Calculated properties

Task: estimate the DFT-r2SCAN result for the (11-20) facet of SrPbHg<sub>6</sub>Ti<sub>8</sub>O<sub>24</sub> in No. 148.
Answer: surface formation energy 1.0 J/m^2

Q: What does DFT-r2SCAN give for the (0001) facet of Os<sub>4</sub>AlSi<sub>3</sub> in No. 146?
A: The surface formation energy is 2.4 J/m^2.

Q: What does r2SCAN+U give for the (01-12) surface of Ni2Cr2Ge2O9 in P-3c1?
A: The surface formation energy is 1.4 J/m^2.

Task: estimate the r2SCAN+rVV10 result for the (011) facet of RuW<sub>2</sub>Te<sub>4</sub> in No. 2.
Answer: surface formation energy 0.5 J/m^2

Q: What does DFT-r2SCAN give for the (211) facet of PmCu<sub>2</sub>BS<sub>4</sub> in No. 121?
A: The surface formation energy is 0.6 J/m^2.

Q: What does DFT-r2SCAN give for the (10-12) facet of Hf<sub>2</sub>Mo<sub>3</sub>Si in No. 194?
A: The surface formation energy is 2.6 J/m^2.

Q: What does r2SCAN+U give for the (31-1) facet of Mg<sub>2</sub>Ni<sub>3</sub>O<sub>8</sub> in No. 12 (non-spin-polarized) (remark: may be polar)?
A: The surface formation energy is 1.6 J/m^2.

Task: estimate the DFT-r2SCAN result for the (111) facet of MgIr<sub>2</sub>O<sub>4</sub> in No. 227.
Answer: surface formation energy 1.4 J/m^2

Task: estimate the DFT-r2SCAN result for the (041) facet of Y<sub>2</sub>RuB<sub>6</sub> in No. 55.
Answer: surface formation energy 2.3 J/m^2

Q: What does DFT-r2SCAN give for the (210) facet of La<sub>4</sub>O<sub>3</sub>N in No. 221?
A: The surface formation energy is 1.2 J/m^2.

Task: estimate the r2SCAN+rVV10 result for the (001) facet of Tl<sub>2</sub>PdSe<sub>2</sub> in No. 36.
Answer: surface formation energy 0.3 J/m^2

Q: What does DFT-r2SCAN give for the (31-1) surface of Y2Zr2N3 in C2/m?
A: The surface formation energy is 1.3 J/m^2.

Q: What does r2SCAN+rVV10 give for the (10-11) facet of NiPt<sub>3</sub>Ge<sub>4</sub>Te<sub>4</sub> in No. 146 (non-spin-polarized)?
A: The surface formation energy is 1.0 J/m^2.

Task: estimate the DFT-r2SCAN result for the (100) facet of Ga<sub>2</sub>Al<sub>3</sub>O<sub>8</sub> in No. 12.
Answer: surface formation energy 1.2 J/m^2

Q: What does DFT-r2SCAN give for the (111) surface of CuBe3BS5 in C2221 (remark: may be polar)?
A: The surface formation energy is 0.7 J/m^2.

Task: estimate the DFT-r2SCAN result for Sr2MnWO6 (11-2) in P21/c.
Answer: surface formation energy 1.1 J/m^2